Calculated properties

With PBEsol (partly with r2SCAN force constants) + T-matrix and Boltzmann transport, we obtain for a Ge(Ga) center in beta-Ga2O3 (Ga tetrahedral site, q = +1, defect density 1e20 cm⁻³, without phonon–carrier scattering) (remark: the same calculation in r2SCAN missed its lab check on dopants that give free carriers; the defect's scattering is probably a little low) a mean phonon-defect scattering rate from the force-constant change alone (1.5 THz) of 0.20 ns⁻¹, a mean phonon-defect scattering rate from the force-constant change alone (2 THz) of 1.2 ns⁻¹, a mean phonon-defect scattering rate from the force-constant change alone (3 THz) of 5.1 ns⁻¹, a mean phonon-defect scattering rate from the force-constant change alone (4 THz) of 16 ns⁻¹ and a mean phonon-defect scattering rate from the force-constant change alone (6 THz) of 21 ns⁻¹.

With HSE06 (partly with r2SCAN force constants) + T-matrix and Boltzmann transport, we obtain for a Ca(Ga) center in wurtzite GaN (q = -1, defect density 1×10²⁰ cm⁻³, without phonon-carrier scattering) (remark: the same calculation in r2SCAN missed its lab check on dopants that give free carriers; the defect's scattering is probably a little low) a mean phonon-defect scattering rate from the force-constant change alone (1 THz) of 0.15 ns⁻¹, a mean phonon-defect scattering rate from the force-constant change alone (1.5 THz) of 0.85 ns⁻¹, a mean phonon-defect scattering rate from the force-constant change alone (2 THz) of 3.3 ns⁻¹, a mean phonon-defect scattering rate from the force-constant change alone (3 THz) of 53 ns⁻¹, a mean phonon-defect scattering rate from the force-constant change alone (4 THz) of 97 ns⁻¹ and a mean phonon-defect scattering rate from the force-constant change alone (6 THz) of 31 ns⁻¹.